DFT results

[optB88-vdW//rev-vdW-DF2] SiBr2CH3/Mo5Si3(110) (Si-terminated) (remark: the same calculation in rev-vdW-DF2 missed its lab check): ΔE_f [CH4(g)/SiH4(g)/HBr(g)/H2(g) reference] = -2.65 eV
[rev-vdW-DF2] Pt(CH3)3Cp adsorbed on Si-terminated PtSi(011) (axes b < a < c) precovered with 3.8 N(CH3)2 per nm², cell cross-section 1.58 nm^2 (remark: this method missed its lab check on clean surfaces): formation energy (against Pt(CH3)3Cp(g)) = -0.51 eV
[rev-vdW-DF2] Si(CH3)2(CHCH2) on the Al/Cu-terminated η2-CuAl(001) surface, with a the longest and b the shortest cell axis (remark: this method missed its lab check): formation energy relative to CH4(g), SiH4(g) and H2(g) = 1.31 eV
[optB88-vdW//rev-vdW-DF2] OH coadsorbed with acac on Mo(110) (acac preadsorbed at 2.3 nm⁻²), 1.75 nm² cell, acac: acetylacetonate (remark: the same calculation in rev-vdW-DF2 missed its lab check on clean surfaces; the layer rearranges into a lower form than its reference): formation energy relative to H2O(g) and H2(g) = -1.28 eV
[rev-vdW-DF2] Rh(CH2CHCH2)(CH2CHCH)_ad on the RhAl(110) facet terminated by both Al and Rh in the presence of 11.9 preadsorbed aluminum atoms per nm², cell cross-section 1.01 nm^2 (remark: this method missed its lab check on clean surfaces): formation energy E_f with respect to solid rhodium and gaseous CH4 and H2 = 4.76 eV, change in adsorption energy relative to the clean surface (positive = weaker binding) = -0.28 eV
[optB88-vdW//rev-vdW-DF2] Al(CH3)Cl/Rh(100) adsorption system (remark: the same calculation in rev-vdW-DF2 missed its lab check; some starts fell apart, so it may be short-lived): formation energy taking Al(s), CH4(g), HCl(g) and H2(g) as the reference states = -2.88 eV
[rev-vdW-DF2] Ir(cyclo[C(CH2)CHCHCHCH])(cyclohexa-1,3-diene) on Ir(100), chd: 1,3-cyclohexadiene (remark: this method missed its lab check; an adsorbate's ring lies on the surface, and has nearly left its metal): formation energy E_f with respect to solid iridium and gaseous CH4 and H2 = 8.21 eV
[optB88-vdW//rev-vdW-DF2] SiH2Cl* on Si-terminated C54-TiSi2(111) with 1.7 preadsorbed C6H6* per nm², cell cross-section 1.82 nm^2 (remark: the same calculation in rev-vdW-DF2 missed its lab check on clean surfaces): formation energy relative to SiH4(g), HCl(g) and H2(g) = -1.58 eV